DFT results

| Formula | Case | Functional | Remark | Result |
|---|---|---|---|---|
| dissociation of adsorbed NH<sub>3</sub> into adsorbed NH<sub>2</sub> and H on Mo(321) with 1.2 preadsorbed ethylbenzene molecules per nm² | 1.67 nm² cell, PhEt: ethylbenzene | harmonic transition-state theory on rev-vdW-DF2 | this method missed its lab check on clean surfaces' barriers; any barrier to entering the layer is left out | base-10 logarithm of the reaction probability per incident gas molecule at 300 °C, if not blocked by the layer 0.0 |
| the reaction HCOOH* → CHOH* + O* on Ru(0001) precovered with 1.3 cod per nm² | 1.59 nm² cell, cod: 1,5-cyclooctadiene | harmonic transition-state theory on optB88-vdW//rev-vdW-DF2 | the same calculation in rev-vdW-DF2 missed its lab check on clean surfaces' barriers; any barrier to entering the layer is left out | base-10 logarithm of the reaction probability per incident gas molecule at 300 °C, if not blocked by the layer -4.0 |
| reaction Ir(EtCp)(chd)* → Ir(EtCp)* + chd* on Ir(111) precovered with 5.6 CO per nm² | 1.61 nm² cell, chd: 1,3-cyclohexadiene | harmonic transition-state theory on RPBE//rev-vdW-DF2 | the barrier may be too high, as the path starts above the reactants' lowest state; any barrier to entering the layer is left out; DFT didn't follow the whole path; may be too fast, as any rise to the separated fragments isn't counted | base-10 logarithm of the reaction probability per incident gas molecule at 300 °C, if not blocked by the layer -31.3 |
| the reaction AlH(CH3)2* → Al(CH3)2* + H* on Al-terminated γ-TiAl(110) precovered with 3.7 CH3CH(CH3)O per nm² | 1.37 nm² cell | harmonic transition-state theory on optB88-vdW//rev-vdW-DF2 | the same calculation in rev-vdW-DF2 missed its lab check on clean surfaces' barriers; the layer rearranges into a higher form than its reference, and a lower one may exist; the search may have missed a lower arrangement of the layer; the barrier may be far too high, as the top wasn't joined to the reactant; any barrier to entering the layer is left out; no saddle, as the path falls straight to the products; further bonds break past the saddle | base-10 logarithm of the reaction probability per incident gas molecule at 300 °C, if not blocked by the layer 0.0 |
| step NH<sub>3</sub>* → NH<sub>2</sub>* + H* on N-precovered CsCl-type RuSi(110) (Ru/Si termination, 6.2 N nm⁻²) | periodic surface cell of 0.97 square nanometres | harmonic transition-state theory on r2SCAN+rVV10//rev-vdW-DF2 | the same calculation in rev-vdW-DF2 missed its lab check on clean surfaces' barriers; the surface itself rearranges; any barrier to entering the layer is left out | base-10 logarithm of the reaction probability per incident gas molecule at 300 °C, if not blocked by the layer -3.1 |
| reaction Rh(acac)(cod)* → Rh(cyclo[CCH2CH2CHCHCH2CH2CH])(acac)* + H* on Rh(211) precovered with 7.9 O per nm² | 1.78 nm² cell, acac: acetylacetonate, cod: 1,5-cyclooctadiene | harmonic transition-state theory on rev-vdW-DF2 | this method missed its lab check on clean surfaces' barriers; the surface itself rearranges; any barrier to entering the layer is left out; may be too fast, as any rise to the separated fragments isn't counted | base-10 logarithm of the reaction probability per incident gas molecule at 300 °C, if not blocked by the layer -0.7 |
| O loss from MoOCl<sub>4</sub>* to give MoCl<sub>4</sub>* and O* on the Si-terminated (112) facet of tetragonal-phase MoSi<sub>2</sub> already carrying 5.6 I adatoms per nm² | periodic surface cell of 1.24 square nanometres | harmonic transition-state theory on r2SCAN+rVV10//rev-vdW-DF2 | the same calculation in rev-vdW-DF2 missed its lab check on clean surfaces' barriers; the barrier may be too high, as the path starts above the reactants' lowest state; the surface itself rearranges; the layer rearranges into a higher form than its reference, and a lower one may exist; the search may have missed a lower arrangement of the layer; any barrier to entering the layer is left out; may be too fast, as any rise to the separated fragments isn't counted | base-10 logarithm of the reaction probability per incident gas molecule at 300 °C, if not blocked by the layer -4.5 |
| splitting of Ta(CH<sub>3</sub>)<sub>3</sub>Cl<sub>2</sub>* into Ta(CH<sub>3</sub>)<sub>2</sub>Cl<sub>2</sub>* and CH<sub>3</sub>* on the aluminum-terminated (110) face of Al<sub>3</sub>Ta already carrying 17.9 adsorbed tantalum atoms per square nanometer | periodic surface cell of 1.4 square nanometres | harmonic transition-state theory on rev-vdW-DF2 | this method missed its lab check on clean surfaces' barriers; may be too fast, as any rise to the separated fragments isn't counted; DFT didn't follow the whole path; further bonds break past the saddle | log₁₀ of the surface reaction probability per collision from the gas phase at 300 °C 0.0 |
| SiH<sub>4</sub>* → SiH<sub>3</sub>* + H* elementary reaction on Si-terminated PtSi ((011) facet, axes b < a < c) with an Pt precoverage of 17.7 per nm² | periodic surface cell of 1.58 square nanometres | harmonic transition-state theory on r2SCAN+rVV10//rev-vdW-DF2 | the same calculation in rev-vdW-DF2 missed its lab check on clean surfaces' barriers; the saddle has no imaginary mode on a rigid slab | log₁₀ of the surface reaction probability per collision from the gas phase at 300 °C -0.2 |
| SiH<sub>3</sub>N(CH<sub>3</sub>)<sub>2</sub>* → SiH<sub>2</sub>N(CH<sub>3</sub>)<sub>2</sub>* + H* on Si-terminated C54-TiSi<sub>2</sub>(111) with preadsorbed N(CH<sub>3</sub>)<sub>2</sub> at 3.7 nm⁻² | periodic surface cell of 1.36 square nanometres | harmonic transition-state theory on RPBE//rev-vdW-DF2 | the layer rearranges into a higher form than its reference, and a lower one may exist; any barrier to entering the layer is left out; may be too fast, as any rise to the separated fragments isn't counted | base-10 logarithm of the reaction probability per incident gas molecule at 300 °C, if not blocked by the layer -19.9 |